Simulation summary

DFT (r2SCAN) gives an In atom (bonded to 5 O; 2.89 Å from the defect) at interstitial H (charge +1; as a hydroxyl; nearest metals Zn at 2.4 Å, In at 2.7 Å, In at 2.9 Å, In at 2.9 Å and In at 2.9 Å) in a-In–Ga–Zn–O with cation ratio In:Ga:Zn = 5:1:3 (remark: such values missed their lab check, which had only other elements; a learned potential made the glass; includes a lasting rearrangement of the glass) a quadrupole coupling constant C_Q of ¹¹⁵In of -217 MHz and an EFG tensor asymmetry of 0.27.
DFT (r2SCAN) gives a W atom (bonded to 1 O at 1.85 Å and 7 W at 2.62 to 3.23 Å; 3.1 Å from the defect's centre; in the electrode's outer plane that the polarization points away from) at F on O's site (1.9 Å into the orthorhombic Hf0.5Zr0.5O2 from the electrode's outer plane that the polarization points away from) in a stack of W(001)/o-Hf$_{0.5}$Zr$_{0.5}$O$_{2}$/W(001) capacitor with an excess of 6.0 O/nm² (remark: one small model of the interface; the stack has a lower, rebuilt form) a ground-state QTAIM charge of W of 0.61 e.
DFT (r2SCAN) gives oxygen trapped by the molybdenum vacancy in cubic Mo$_{3}$Si [No. 223] (O coordination: 1 Si + 2 Mo) a shortest O-Si interatomic distance of 1.73 angstrom, a shortest O-Mo interatomic distance of 2.15 angstrom and an off-center displacement of O from the vacancy at the nearest ideal Mo site of 1.34 angstrom.
HISS gives interstitial O near the interface of amorphous Al2O3 on amorphous InGaZnO4 (0.5 Å into the amorphous InGaZnO4 from interface 1, bonded to 1 O at charge +2, bonded to 2 Ga + 1 Zn at charge -2) (remark: one site in one model; includes a wider rearrangement of the stack; the defect moves or rebonds away from this site; not converged with the cell's size; the same calculation in HSE06 missed its lab check) a Fermi level above the amorphous InGaZnO$_{4}$ VBM at which charge states 0 and -2 have equal formation energy of 2.09 eV.
r2SCAN on r2SCAN+rVV10 geometries predicts that a Si atom (in ClH2Si; bonded to 2 H and Cl, and to As of the surface) of reacted SiH2Cl2 (split into ClH2Si (on As) and Cl (on Ga)) on clean (110)-oriented GaAs surface (adsorbed at an areal density of 0.74/nm²) (remark: other products may be lower) has a ground-state QTAIM charge of Si of 2.38 e, a Bader charge of Si with the core hole (hole charge included) of 1.28 e and an extra electrons in the adsorbate's Bader volumes with the core hole relative to the ground state (overestimate of charge transfer) of 0.94.
ωB97M-V//ωB97X-D3(BJ) gives the loss of PF$_{3}$ from Pt(PF$_{3}$)$_{2}$ to give Pt(PF$_{3}$) in the gas phase (remark: not checked against measurements) a 0 K bond dissociation energy of 1.81 eV.
optB88-vdW//rev-vdW-DF2 predicts that AlH2I adsorbed on Al/Sc-terminated Al3Sc(111) (remark: the same calculation in rev-vdW-DF2 missed its lab check on binding energies; some starts fell apart, so it may be short-lived) has a Gibbs adsorption energy within the harmonic approximation at 200 °C and 10 Pa of -0.61 eV, a Gibbs adsorption energy within the harmonic approximation at 300 °C and 10 Pa of -0.35 eV and a Gibbs adsorption energy within the harmonic approximation at 400 °C and 10 Pa of -0.10 eV.
CCSD(T)//ωB97X-D3(BJ) predicts that the reaction GaCl(AsH$_{3}$)(g) → Ga(AsH$_{3}$)(g) + Cl(g) (remark: not checked against measurements) has a 0 K bond dissociation energy of 4.69 eV.
ωB97X-D3(BJ) predicts that gaseous RhH(PF3)4 (name: hydridotetrakis(trifluorophosphine)rhodium) has a maximum bond angle θ(P-Rh-P) of 119 degrees.
RPBE predicts that Ta transport along the Σ9 (221) symmetric [1$\bar{1}$0]-tilt grain boundary in face-centered cubic Cu (remark: the same calculation in r2SCAN missed its lab check; may depend on the cell's width) has a minimum activation energy over directions, referenced to bulk diffusion of -0.65 eV and a Q$_{gb}$,min − Q$_{bulk}$ + E$_{seg}$ of -0.83 eV.
DFT-PBEsol gives vacancy-mediated tantalum diffusion on the rhodium sublattice in cubic Rh [No. 225] (path: the lowest for long-range travel) (remark: a rival form or path lies close; this method missed its lab check) a migration barrier at a hydrostatic volumetric strain of -1.5% of 2.089 eV, a migration barrier at a hydrostatic volumetric strain of +1.5% of 1.934 eV, an E$_{m}$ at -2% biaxial (111) in-plane strain, most favourable orientation of 2.089 eV, an E$_{m}$ at +2% biaxial (111) in-plane strain, most favourable orientation of 1.817 eV, an E$_{m}$ under [100] uniaxial stress at -1% strain (most favourable orientation) of 1.956 eV and an E$_{m}$ under [100] uniaxial stress at +1% strain (most favourable orientation) of 1.880 eV.
r2SCAN-D4//ωB97X-D3(BJ) predicts that the loss of OH from TaF$_{4}$(OH) to give TaF$_{4}$ in the gas phase (remark: not checked against measurements) has a 0 K bond dissociation energy of 5.00 eV.
DFT-PBEsol gives substitutional tungsten in face-centered cubic Pt (remark: this method missed its lab check) a change in defect formation energy at -1.5% volumetric strain under hydrostatic deformation of 3 meV, a change in defect formation energy at +1.5% volumetric strain under hydrostatic deformation of -2 meV, a formation energy shift under -2% in-plane biaxial strain on (111) of 64 meV, a formation energy shift under +2% in-plane biaxial strain on (111) of 60 meV, a ΔE$_{f}$ at -1% strain under uniaxial stress along [100] of 2 meV and a ΔE$_{f}$ at +1% strain under uniaxial stress along [100] of 1 meV.
DFT (r2SCAN) predicts that the (211) twin boundary in MnP-type NiSi (remark: not checked against measurements) has an E$_{GB}$ of 0.635 J/m^2 and an area-normalised excess volume of 0.07 angstrom.
HSE06 on r2SCAN+rVV10 geometries predicts that 3R-stacked bilayer MoS$_{2}$ (AbA BcB) (biaxially strained by +1%, stacking written from the bottom layer up, anion sites capitalized) (remark: not checked against measurements) has a valence band edge E$_{v}$ at the zone centre relative to the vacuum above the top surface of -5.915 eV, a layer-resolved VBM weight (layer 1, numbered bottom to top) of 47 %, a layer-resolved VBM weight (layer 2, numbered bottom to top) of 53 %, an E$_{C}$(K) − E$_{vac}$,top of -4.454 eV, a proportion of the conduction-band-edge state localised in layer 1 from the bottom of 100 % and a proportion of the conduction-band-edge state localised in layer 2 from the bottom of 0.00 %.
ωB97M-V/SMD//B3LYP-D4 gives the SiF$_{3}$-OGe(OH)$_{3}$ + OH⁻ reaction (aqueous, Si-O cleavage, SiGe oxide cluster model) (3 additional explicit water molecules, 1 M etchant, associative pathway, not the lowest path found) (remark: this method missed its lab check) an activation free energy at 25 °C (largest rise from the reactants or any earlier minimum) of 86.7 kJ mol⁻¹.